First-principles data

| Crystal | Case | Functional | Remark | Hirshfeld spin population of In, N↑ − N↓ [μ_B] | net spin moment [μ_B] |
|---|---|---|---|---|---|
| one In atom on free-standing graphene with a divacancy whose 4 rim atoms are replaced by O | where it lands | r2SCAN+rVV10 | the spin state depends on the k-mesh | 0.00 | 0 |